DFT results

compound  system  method  total IAO charge of the explicit outer hydration shell [e]
[Hg(NH3)(H2O)5]2+ cation in aqueous media  octahedral structure, 2S + 1 = 1  ωB97M-V/SMD//B3LYP-D4 with 12 explicit outer waters  0.50
monocation [Al(C4H4O4)(H2O)5]⁺ in water solution  octahedral, singlet, ligand bound by 1 carboxyl O; ligand, in any protonation state: succinate  ωB97M-V/SMD//B3LYP-D4 with 12 explicit outer waters  0.38
[Co(C2H5O7P2)(H2O)4]⁻ in aqueous solution  octahedral, quartet, ligand bound by 2 phosphoryl O, protonated at alcohol O and phosphoryl O; ligand, in any protonation state: 1-hydroxyethane-1,1-diphosphonate  ωB97M-V/SMD//B3LYP-D4 with 12 explicit outer waters  -0.20
aqueous [Cr(HO2)2(H2O)4]⁺  octahedral, quartet, ligand bound by 2 O, protonated at O ×2; ligand, in any protonation state: peroxide  ωB97M-V/SMD//B3LYP-D4 with 12 explicit outer waters  0.39
[WO2(C2H4O2)2(OH)2] in aqueous solution  octahedral, singlet, ligand bound by 2 carboxyl O, protonated at carboxyl O ×2; ligand, in any protonation state: acetate  ωB97M-V/SMD//B3LYP-D4 with 12 explicit outer waters  0.01
[Zn(C2H3O2)2(H2O)4] in aqueous solution  octahedral, singlet, ligand bound by 2 carboxyl O; ligand, in any protonation state: acetate  ωB97M-V/SMD//B3LYP-D4 with 12 explicit outer waters  -0.07
Ru(NH3)2(H2O)4³⁺ (aq)  octahedral, S = 1/2  ωB97M-V/SMD//B3LYP-D4 with 12 explicit outer waters  0.76
[Ce(C3H2O4)(OH)(H2O)6] in aqueous solution  dodecahedral, doublet, ligand bound by 1 carboxyl O; ligand, in any protonation state: malonate  ωB97M-V/SMD//B3LYP-D4 with 12 explicit outer waters  -0.02
aqueous [Sn(C3H4N2)(OH)(H2O)2]⁺  seesaw, singlet, ligand bound by 1 ring N, protonated at ring N; ligand, in any protonation state: pyrazole  ωB97M-V/SMD//B3LYP-D4 with 12 explicit outer waters  0.15
monocation [Fe(C2H4NO2)(OH)(H2O)3]⁺ in water solution  octahedral, sextet, ligand bound by 1 amine N and 1 carboxyl O; ligand, in any protonation state: glycinate  ωB97M-V/SMD//B3LYP-D4 with 12 explicit outer waters  0.36
[Ga(HO2)3(H2O)2] in aqueous solution  trigonal bipyramidal, singlet, ligand bound by 3 O, protonated at O ×3; ligand, in any protonation state: peroxide  ωB97M-V/SMD//B3LYP-D4 with 12 explicit outer waters  0.10
aqueous [Cu(C6H5O7)(OH)(H2O)]²⁻  square pyramidal, doublet, ligand bound by 1 alcohol OH and 2 carboxyl O, protonated at coordinated alcohol O; ligand, in any protonation state: citrate  ωB97M-V/SMD//B3LYP-D4 with 12 explicit outer waters  -0.58
[Ca(HPO4)(H2O)7] in aqueous solution  dodecahedral, singlet, ligand bound by 1 phosphoryl O, protonated at phosphoryl O; ligand, in any protonation state: phosphate  ωB97M-V/SMD//B3LYP-D4 with 12 explicit outer waters  -0.08
[Ag(C3H4N2)(OH)] in aqueous solution  linear, singlet, ligand bound by 1 ring N, protonated at ring N; ligand, in any protonation state: imidazole  ωB97M-V/SMD//B3LYP-D4 with 12 explicit outer waters  -0.13
[Fe(C6H4NO2)(H2O)4]2+ cation in aqueous media  octahedral, sextet, ligand bound by 1 carboxyl O and 1 ring N; ligand, in any protonation state: picolinate  ωB97M-V/SMD//B3LYP-D4 with 12 explicit outer waters  0.64
aqueous [TaO(NH3)(OH)3(H2O)]  octahedral, singlet  ωB97M-V/SMD//B3LYP-D4 with 12 explicit outer waters  0.00